| formula | case | functional | remark | result |
|---|---|---|---|---|
| atomic O adsorbed on aminated monoclinic HfO2(001), with 3.8 bridging NH2 and 3.8 bridging OH per nm² | adsorbate surface density 0.95 × 10¹⁸ m⁻² | RPBE-D3//r²SCAN+rVV10 | not checked against measurements; the surface is metastable, as it has a lower form; at best metastable, as a reacted form is lower in r2SCAN+rVV10; a bond of the surface opens | Ead (negative values indicate attraction to the surface) -3.06 eV; adsorption energy relative to ½ O2 -0.17 eV |
| Cu2O(100) with 5.6×10¹⁴ cm⁻² bridging OH (copper native oxide model) | reaction O-H* + Hf(MeCp)2Me(OMe) → O-Hf(MeCp)2(OMe)* + CH4 (Hf(MeCp)2Me(OMe) = methoxo(methyl)bis(methylcyclopentadienyl)hafnium), 1.43 nm² surface unit cell | r²SCAN+rVV10 | not checked against measurements | ΔE_rxn (separated reactants → adsorbed products) -2.70 eV; ΔE, separated reactants → separated products -2.48 eV; energy required to desorb the gaseous product 0.22 eV |
| the reaction NbF5* + H* → NbF4* + HF* on Si-terminated NbSi2(10-12) | - | harmonic transition-state theory on r²SCAN+rVV10//rev-vdW-DF2 | the same calculation in rev-vdW-DF2 missed its lab check on barriers; the saddle is only one stage's, and another may be higher; the barrier may be too low, as DFT didn't follow the whole path; DFT didn't follow the whole path | log10 of the forward rate coefficient in s⁻¹ per surface site at 200 °C, for unit coverages of the reactants -7.8; log10 of the forward rate coefficient in s⁻¹ per surface site at 300 °C, for unit coverages of the reactants -4.0; log10 of the forward rate coefficient in s⁻¹ per surface site at 400 °C, for unit coverages of the reactants -1.3; log10 of the backward rate constant in site⁻¹ s⁻¹ at 300 °C and unit coverages 3.1 |
| Si dangling bond (two Si and one O back bonds) near the interface of HfO2 on Si(001) with a SiO2 interlayer | 0.6 Å into the Si from interface 1, the upper (001) face of Si against SiO2, total charge 0, reaction: Si-H + H′2 → Si-H′ + HH′ | HSE06 hybrid DFT | one path at one site in one model; more than one step, with one saddle converged; this method missed its lab check | Ea (forward) 1.81 eV; ETS − EFS 2.23 eV |